{"compound": "MnFeCo2Ni4", "space_group": "P-4m2", "system": "Mo dopant on a Mn site, 1 in 4", "method": "MACE-MPA-0 (machine-learned potential)", "substitution energy [eV]": 0.40}
{"compound": "corundum-type diindium trisulfide", "system": "Se dopant on a S site, 1 in 24", "method": "HSE", "substitution energy [eV]": 0.20}
{"compound": "Hf2Ge", "space_group": "I4/mcm", "system": "Pd dopant on a Hf site, 1 in 16", "method": "GGA-PBEsol", "substitution energy [eV]": 1.32}
{"compound": "orthorhombic perovskite barium metatitanate", "system": "Au dopant on a Ti site, 1 in 6", "method": "r²SCAN", "substitution energy [eV]": 11.08}
{"compound": "CuAlTe2 (copper aluminium ditelluride)", "space_group": "I-42d", "system": "Pd dopant on an Al site, 1 in 8", "method": "r²SCAN", "remark": "doubtful", "substitution energy [eV]": 1.52}
{"compound": "La6Rh2CoPt", "space_group": "R3", "system": "Pd dopant on a Rh site (next to 1 Co and 6 La), 1 in 8", "method": "PET-OMat-S (machine-learned potential)", "substitution energy [eV]": 0.08}
{"compound": "ZrTa2SiC4", "space_group": "P3m1", "system": "Y dopant on a Zr site, 1 in 4", "method": "SCAN+rVV10", "remark": "doubtful: it includes the strain energy of another functional's geometry", "substitution energy [eV]": 0.65}
{"compound": "sudovikovite (platinum(IV) selenide)", "system": "Fe dopant on a Pt site, 1 in 9", "method": "vdW-DF-cx", "remark": "doubtful: it includes the strain energy of another functional's geometry", "substitution energy [eV]": 0.34}
{"compound": "GaAl2PSb2", "space_group": "P1", "system": "Se dopant on a Sb site (site 2 of 4), 1 in 8", "method": "LDA", "remark": "doubtful: it includes the strain energy of another functional's geometry", "substitution energy [eV]": -0.56}
{"compound": "CrPd5Te", "space_group": "P4/mmm", "system": "I dopant on a Te site, 1 in 4", "method": "GGA-PBEsol", "remark": "not the ground state", "substitution energy [eV]": 1.23}
{"compound": "NbSn3S8", "space_group": "P3m1", "system": "Sb dopant on a S site (site 3 of 8), 1 in 24", "method": "HSE06+D3(BJ)", "remark": "doubtful: the cells may differ in a second way, such as a distortion that only some of them made, so their differences needn't come from the stated change", "substitution energy [eV]": 2.80}
{"compound": "LaCu3Ge2", "space_group": "P6_3/mmc", "system": "Si dopant on a Ge site, 1 in 12", "method": "r²SCAN", "substitution energy [eV]": -0.02}